[DFT-PBEsol] GaO₄Zn₃ (No. 121), neutral Zn_Ga center, 32-atom cell: density of states N(E) averaged over approximately EF ± 0.4 eV = 0.090 states/eV per atom
[r²SCAN+D3(BJ)-ATM+SOC] BN₂Zr₄ (No. 11): density of states N(E) averaged over approximately EF ± 0.4 eV = 0.396 states/eV per atom
[PBEsol+SOC] UV₂ (No. 227), La_U center, 1 in 8: density of states N(E) averaged over approximately EF ± 0.4 eV = 1.808 states/eV per atom
[r²SCAN-L] Al₂Cu₂Pt (No. 156), neutral Cu_Al center (9-fold site), 30-atom cell: density of states N(E) averaged over approximately EF ± 0.4 eV = 0.358 states/eV per atom
[optB88-vdW] Nb₃SeTe₇W (No. 8), Sb_Nb center (site 2 of 3), 1 in 9: density of states N(E) averaged over approximately EF ± 0.4 eV = 0.627 states/eV per atom
[DFT-r2SCAN] Mo₅Si₃ (No. 15), Cu_Si center (next to 8 Mo and 2 Si), 1 in 12: density of states N(E) averaged over approximately EF ± 0.4 eV = 0.584 states/eV per atom
[DFT-HSE06] CHf₆N₅ (No. 10), neutral Oᵢ center, 24-atom cell: density of states N(E) averaged over approximately EF ± 0.4 eV = 0.154 states/eV per atom
[DFT-HSE06] Y8As3Te4Se (R-3m), Zr substituting for Y (next to 3 As and 3 Te), 1 in 16: density of states N(E) averaged over approximately EF ± 0.4 eV = 0.330 states/eV per atom
[r²SCAN+D3(BJ)-ATM] GaN₂PZr₄ (No. 187): density of states N(E) averaged over approximately EF ± 0.4 eV = 0.288 states/eV per atom
[WC] Ge₂Rh₃ (No. 164) (remark: doubtful): density of states N(E) averaged over approximately EF ± 0.4 eV = 0.323 states/eV per atom
[vdW-DF3-opt2] AgAu₃Ga₄Mg₄Zr₂ (No. 6): density of states N(E) averaged over approximately EF ± 0.4 eV = 0.439 states/eV per atom
[DFT-r2SCAN] Nb₁₄WZn (No. 123), neutral W_Nb center (site 1 of 5), 32-atom cell: density of states N(E) averaged over approximately EF ± 0.4 eV = 1.016 states/eV per atom